Computed values

## ordered W₀.₅Mo₀.₅Si in P2₁/m
r²SCAN results
average distance from the Mo site to its 7 nearest neighbors: 2.565 angstrom